Computed values

According to DFT (r2SCAN), Ga3IrY3Ge2 [P-62m, No. 189] has a Ga 4p electron count per atom (filled states) of 2.2, an occupied Ga 4p band center relative to the Fermi level of -3.93 eV, a Ge 4s electron count per atom (filled states) of 1.3, an occupied Ge 4s band center relative to the Fermi level of -9.22 eV, a Ge 4p electron count per atom (filled states) of 3.0 and an occupied Ge 4p band center relative to the Fermi level of -3.12 eV. According to DFT (r2SCAN), Hg2KRb3F9 [P-3m1, No. 164] has a principal component of the electric field gradient at the potassium site of -1.49 ×10²¹ V/m², an asymmetry parameter of the electric field gradient at K of 0.00, an unsigned quadrupole coupling constant (QCC) of K of 2.17 MHz and a highest K NQR frequency of 1.09 MHz. According to DFT (r2SCAN), TcCeAsN [P4/nmm, No. 129] has a net magnetic moment μ of 0.20 μ_B/atom. At the DFT (r2SCAN) level, Zn3AgSr2Ge4 [P-4m2, No. 115] shows a partial DOS of Sr 4d states at EF per eV and Sr atom of 0.25, a partial DOS of Ag 4d states at EF per eV and Ag atom of 0.10, a partial DOS of Zn 3d states at EF per eV and Zn atom of 0.016, a partial DOS of Ge 4s states at EF per eV and Ge atom of 0.029 and a partial DOS of Ge 4p states at EF per eV and Ge atom of 0.46. At the r2SCAN+U level, N2H8NaCrF6 [Fm-3m, No. 225] shows a Pugh's ductility index (B/G) of 2.40, a longitudinal acoustic velocity of 5.32 km s⁻¹, a shear wave velocity of 2.76 km s⁻¹, a mean sound velocity vm of 3.08 km s⁻¹, a Debye temp. of 451 K and a minimum lattice thermal conductivity κ_min of 1.5 W m⁻¹ K⁻¹. At the DFT (r2SCAN) level, Ga6Ir4Sr [P-6m2, No. 187] shows a worst-axis resistivity scaling figure of merit ρ0 × λ of 33.0 ×10⁻¹⁶ Ω m². According to DFT (r2SCAN), Pt3HfY2Si4 [P-4m2, No. 115] has a plasma energy of 3.34 eV, a root-mean-square Fermi velocity of 4.79 ×10⁵ m/s, a product of electrical resistivity ρ and carrier mean free path λ of 24.1 ×10⁻¹⁶ Ω m², a smallest principal plasma frequency of 1.40 eV, a maximum Drude plasma frequency of 3.97 eV and a resistivity–mean free path product along the best axis of 17.7 ×10⁻¹⁶ Ω m². According to DFT (r2SCAN), PuLaCaO6 [P-31c, No. 163] has an E_f of -3.02 eV atom⁻¹. According to DFT (r2SCAN), Ag4CuPd7 [P-3m1, No. 164] has a plasma energy of 5.86 eV, a root-mean-square Fermi velocity of 5.39 ×10⁵ m/s, a product of electrical resistivity ρ and carrier mean free path λ of 9.10 ×10⁻¹⁶ Ω m², a smallest principal plasma frequency of 4.56 eV, a maximum Drude plasma frequency of 6.41 eV and a resistivity–mean free path product along the best axis of 7.11 ×10⁻¹⁶ Ω m². At the DFT (r2SCAN) level, Ta4Nb3Co6 [R-3m] shows a DOS at the Fermi level (SOC included) of 0.88 per eV per atom and a SOC-corrected cohesive energy of 6.04 eV atom⁻¹. At the DFT (r2SCAN) level, PdRhGe2 [P21/m, No. 11] shows an average QTAIM atomic volume of Rh of 16.6 Å^3, an average QTAIM atomic volume of Pd of 17.0 Å^3 and an average QTAIM atomic volume of Ge of 14.4 Å^3. At the DFT (r2SCAN) level, WCuCa2O6 [P21/c, No. 14] (remark: elastically unstable) shows an elastic modulus c46 of 10.3 GPa. At the DFT (r2SCAN) level, YPm3Na4S8 [R-3m, No. 166] shows a conduction-band effective mass parallel to the ab plane of 0.58 m0 and an effective mass of electrons along the crystallographic c axis of 0.80 m0. According to r2SCAN+U shifted to the HSE06 gap, CeNaFr2I6 [Fm-3m, No. 225] has a direct absorption edge (α = 10 μm⁻¹) of 6.08 eV, a direct absorption coefficient at 589 nm of 0.00 per μm and a η_max of an ideal 0.5 μm thick solar cell (direct transitions only) of 0.0 %. At the DFT (r2SCAN) level, monoclinic W2LuKO8 shows a principal component of the electric field gradient at the potassium site of 0.61 ×10²¹ V/m², an asymmetry parameter of the electric field gradient at K of 0.19, an unsigned quadrupole coupling constant (QCC) of K of 0.892 MHz, a highest K NQR frequency of 0.449 MHz, a principal component of the electric field gradient at the lutetium site of 17.3 ×10²¹ V/m² and an asymmetry parameter of the electric field gradient at Lu of 0.03. At the DFT (r2SCAN) level, Ta3B4 [Immm, No. 71] shows a plasma energy of 6.03 eV, a root-mean-square Fermi velocity of 7.71 ×10⁵ m/s, a product of electrical resistivity ρ and carrier mean free path λ of 10.8 ×10⁻¹⁶ Ω m², a smallest principal plasma frequency of 5.58 eV, a maximum Drude plasma frequency of 6.59 eV and a resistivity–mean free path product along the best axis of 8.93 ×10⁻¹⁶ Ω m². According to r2SCAN+rVV10, BiGaCsH [P3m1, No. 156] has a minimum Ga–H interatomic distance of 1.62 Å, a minimum Ga–Bi interatomic distance of 2.78 Å and a minimum Cs–H interatomic distance of 2.82 Å. At the DFT (r2SCAN) level, SnPd6As [P4/mmm, No. 123] shows a partial DOS of Pd 4d states at EF per eV and Pd atom of 0.35, a partial DOS of Sn 5s states at EF per eV and Sn atom of 0.053, a partial DOS of Sn 5p states at EF per eV and Sn atom of 0.26, a partial DOS of As 4s states at EF per eV and As atom of 0.050 and a partial DOS of As 4p states at EF per eV and As atom of 0.90. At the r2SCAN+U level, UMgTlBr6 [P-31c, No. 163] shows a Tl 6s electron count per atom (filled states) of 2.0, an occupied Tl 6s band center relative to the valence band maximum of -5.03 eV, a Tl 6p electron count per atom (filled states) of 0.7, a U 6d electron count per atom (filled states) of 1.7, a U 5f electron count per atom (filled states) of 3.2 and an occupied U 5f band center relative to the valence band maximum of -0.06 eV. According to DFT (r2SCAN), AlFePt2 [Pmmm, No. 47] has a minimum Pt–Al interatomic distance of 2.68 Å and a minimum Pt–Fe interatomic distance of 2.68 Å. At the DFT (r2SCAN) level, InZn2 [P63/mmc, No. 194] shows a partial DOS of Zn 3d states at EF per eV and Zn atom of 0.009, a partial DOS of In 5s states at EF per eV and In atom of 0.15 and a partial DOS of In 5p states at EF per eV and In atom of 0.37. According to r2SCAN+rVV10, NiZnTe [R3m, No. 160] has a small-sphere absorption in water over the 400–700 nm range of 21 μm²/μm³ and a small-sphere absorption in water over the 700–1350 nm range of 7.6 μm²/μm³. At the r2SCAN+U level, KTiVF6 [C2/c] shows a maximum spin moment within an atomic sphere of 2.27 μB. At the DFT (r2SCAN) level, Ga4Pt3PdCa2 [P-4m2, No. 115] shows a plasma energy of 4.14 eV, a root-mean-square Fermi velocity of 5.08 ×10⁵ m/s, a product of electrical resistivity ρ and carrier mean free path λ of 15.6 ×10⁻¹⁶ Ω m², a smallest principal plasma frequency of 3.49 eV, a maximum Drude plasma frequency of 4.43 eV and a resistivity–mean free path product along the best axis of 13.0 ×10⁻¹⁶ Ω m². At the DFT (r2SCAN) level, Li6Sr3Nb2O11 [Pmma] shows an elastic modulus c11 of 192 GPa, an elastic modulus c12 of 52.7 GPa, an elastic modulus c13 of 58.6 GPa, an elastic modulus c22 of 193 GPa, an elastic modulus c23 of 61.5 GPa and an elastic modulus c33 of 182 GPa. At the DFT (r2SCAN) level, PuPt3 [Pm-3m] shows a mean Bader effective charge QB of Pu of 1.59 e and a mean Bader effective charge QB of Pt of -0.53 e. At the r2SCAN+rVV10 level, Cd2Tl3I7 [Pbam, No. 55] shows a Tl 6s electron count per atom (filled states) of 2.0, an occupied Tl 6s band center relative to the valence band maximum of -4.04 eV, a Tl 6p electron count per atom (filled states) of 1.0, a Cd 4d electron count per atom (filled states) of 10, an occupied Cd 4d band center relative to the valence band maximum of -8.23 eV and an I 5p electron count per atom (filled states) of 5.4. At the DFT (r2SCAN) level, In4Pt2PdBa [R-3m, No. 166] shows a mean Bader effective charge QB of Ba of 1.26 e, a mean Bader effective charge QB of Pd of -0.49 e, a mean Bader effective charge QB of Pt of -1.20 e and a mean Bader effective charge QB of In of 0.41 e. At the r2SCAN+U level, Ni(SeO3)2 [P21/c] shows a bulk elastic modulus of 50 GPa. According to DFT (r2SCAN), ordered Zr1.5Ti0.5CSb [P3m1, No. 156] has a worst-axis resistivity scaling figure of merit ρ0 × λ of 21.1 ×10⁻¹⁶ Ω m². According to r2SCAN+rVV10, BaSr2Ga2 [Cmc21] has a Ba 5p electron count per atom (filled states) of 6.0, an occupied Ba 5p band center relative to the Fermi level of -14.19 eV, a Ga 4s electron count per atom (filled states) of 1.4, an occupied Ga 4s band center relative to the Fermi level of -5.75 eV, a Ga 4p electron count per atom (filled states) of 2.9 and an occupied Ga 4p band center relative to the Fermi level of -1.41 eV. At the DFT (r2SCAN) level, Al9Pt3Sr2 [Cmcm, No. 63] shows a Pt 5d electron count per atom (filled states) of 9.0, an occupied Pt 5d band center relative to the Fermi level of -4.40 eV, an Al 3p electron count per atom (filled states) of 2.3 and an occupied Al 3p band center relative to the Fermi level of -3.54 eV.